HgZn5S4Te2 [R3, #146] by Stillinger-Weber (force field) => elastic constant C44 28.16 GPa, Poisson's ratio (Hill average) 0.330, longitudinal speed of sound in a polycrystal 4.931 km/s, transverse speed of sound in a polycrystal 2.486 km/s, elastic Debye temperature 288.9 K
Fe3Co4Sn [P4/mmm] by PET-OMat-S (machine-learned potential) => elastic constant C44 107.3 GPa, Poisson's ratio (Hill average) 0.326, longitudinal speed of sound in a polycrystal 5.315 km/s, transverse speed of sound in a polycrystal 2.699 km/s, elastic Debye temperature 388.3 K
Co7MnNi2 [P3m1, #156] by MACE-MPA-0 (machine-learned potential) => elastic constant C44 76.84 GPa, Poisson's ratio (Hill average) 0.293, longitudinal speed of sound in a polycrystal 5.894 km/s, transverse speed of sound in a polycrystal 3.188 km/s, elastic Debye temperature 478.8 K
GeP2O6F2 [P-3, #147] by SevenNet-0+D3(BJ) (machine-learned potential) => elastic constant C44 15.21 GPa, Poisson's ratio (Hill average) 0.088